Computed values

1. Zr₃Co₄Ge₄ (Immm), -0.8% biaxial strain in the (001) plane: r²SCAN wavenumber of the lowest-lying optical phonon at the Brillouin zone centre (negative if imaginary) 101.4 cm⁻¹
2. Zr₃S₄Se₂ (P3m1): rVV10 wavenumber of the lowest-lying optical phonon at the Brillouin zone centre (negative if imaginary) 22.75 cm⁻¹
3. Ta₂Nb₂Pt (Cm), +3.6% uniaxial strain along [010]: r²SCAN wavenumber of the lowest-lying optical phonon at the Brillouin zone centre (negative if imaginary) 92.82 cm⁻¹
4. Sn₃S₃Se₂Te (P3m1): rVV10 wavenumber of the lowest-lying optical phonon at the Brillouin zone centre (negative if imaginary) 18.14 cm⁻¹
5. stannite Cu₂CdGeSe₄, -0.8% uniaxial strain along [100]: PET-OMat-S+D3(BJ) (machine-learned potential) wavenumber of the lowest-lying optical phonon at the Brillouin zone centre (negative if imaginary) 34.39 cm⁻¹
6. Sc₃In (P6₃/mmc), on the lattice of Ti3In: HSE12s wavenumber of the lowest-lying optical phonon at the Brillouin zone centre (negative if imaginary) 28.45 cm⁻¹
7. SiGe₄C (I-4m2), at 3 GPa: HSE06 wavenumber of the lowest-lying optical phonon at the Brillouin zone centre (negative if imaginary) 85.61 cm⁻¹
8. ZrNbN2 (P4/mmm), +2.25% shear strain between [110] and [001]: HSE06 wavenumber of the lowest-lying optical phonon at the Brillouin zone centre (negative if imaginary) 137.4 cm⁻¹
9. Ti₂VBi (P4/mmm): r²SCAN wavenumber of the lowest-lying optical phonon at the Brillouin zone centre (negative if imaginary) 135.9 cm⁻¹
10. Y₂B₃C (Imm2): r²SCAN wavenumber of the lowest-lying optical phonon at the Brillouin zone centre (negative if imaginary) 179.3 cm⁻¹
11. NbW (Fd-3m): r²SCAN wavenumber of the lowest-lying optical phonon at the Brillouin zone centre (negative if imaginary) 171.1 cm⁻¹
12. BaIn2PbCl6 (R3): HSE06 wavenumber of the lowest-lying optical phonon at the Brillouin zone centre (negative if imaginary) 32.55 cm⁻¹
13. CdBiS2I (C2/m): PBEsol wavenumber of the lowest-lying optical phonon at the Brillouin zone centre (negative if imaginary) 32.02 cm⁻¹, ⟨ε_∞⟩ 10.04, orientationally averaged refractive index in the long-wavelength limit 3.168
14. CsCu₃S₂ (P-3m1): r²SCAN wavenumber of the lowest-lying optical phonon at the Brillouin zone centre (negative if imaginary) 62.86 cm⁻¹, mean phonon thermal conductivity κ_ph at a temperature of 300 K 1.418 W/m·K, κ_L (⊥ c, 300 K) 1.601 W/m·K, c-axis component of the lattice thermal conductivity tensor at 300 K 1.051 W/m·K, directionally averaged lattice thermal conductivity at 300 K without isotope scattering 1.421 W/m·K
15. LiSi2P3 (Imm2): PBEsol wavenumber of the lowest-lying optical phonon at the Brillouin zone centre (negative if imaginary) 76.82 cm⁻¹
16. Cu₂Al₂S₃Te (C2), +1.5% biaxial strain in the (100) plane: PBEsol wavenumber of the lowest-lying optical phonon at the Brillouin zone centre (negative if imaginary) 69.19 cm⁻¹